Simulation summary

Crystal & Symmetry & Functional & Remark & Formation enthalpy [eV per atom] \\
\hline
Mn2CrSnS6 & R3 & SevenNet-0 (machine-learned potential) & - & -0.52 \\
W2Re2S7Te & Pm & rev-vdW-DF2 & doubtful: it includes the strain energy of another functional's geometry & -0.57 \\
MgCd5S4Te2 & P3m1 & r²SCAN & - & -0.78 \\
K2BaTa2O7 & I4/mmm & LDA & - & -3.07 \\
ordered Sn0.5Ge0.5O2 & I-4m2 & SevenNet-l3i5+D3(BJ) (machine-learned potential) & - & -1.60 \\
Sn7S5Se2 & R-3m & LDA & doubtful: it includes the strain energy of another functional's geometry & -0.57 \\
Cs2LiRhF6 & Fm-3m & SG4 & - & -2.29 \\
Ta3Mn7FeAl & P3m1 & SevenNet-0 (machine-learned potential) & - & -0.25 \\
NbPd2Au & R-3m & r²SCAN & - & -0.20 \\
RbKS5 & Cm & r²SCAN & - & -0.71 \\
Ba3GeTe4 & P4/mmm & HSE06 & - & -1.41 \\
MnCoZn2 & I4/mmm & HSE06 & doubtful: it includes the strain energy of another functional's geometry & -0.08 \\
Co2B3 & P6_3/mmc & HSE06 & - & 0.16 \\
Ta3VC4 & Pm-3m & TM & - & -0.63 \\
ordered In0.6Al0.4P0.6As0.4 & R3m & PET-OMAD-S (machine-learned potential) & - & -0.29 \\
ordered CdSe0.8Te0.2 & I4/mmm & TPSS & - & -0.45 \\
ordered In0.5Al0.5S & I-42d & rev-vdW-DF2 & - & -0.88 \\
ordered MoSe1.25Te0.75 & P3m1 & r²SCAN+D3(BJ) & - & -0.56 \\
WTi2Si2C5 & R3m & SG4 & doubtful: it includes the strain energy of another functional's geometry & 0.08 \\
IrRh6In & P4/mmm & TM & doubtful: it includes the strain energy of another functional's geometry & -0.12 \\
Ti4Ir2Si3Ge & Immm & r²SCAN+SOC & doubtful: it includes the strain energy of another functional's geometry & -0.89 \\
Co5Si3 & Cmmm & r²SCAN-L & doubtful: it includes the strain energy of another functional's geometry & -0.36 \\
MnAl2Pb & P63/mmc & MACE-MPA-0 (machine-learned potential) & - & 0.22 \\
SnTa2Te5Se & Cm & OFR2 & doubtful: it includes the strain energy of another functional's geometry & -0.34 \\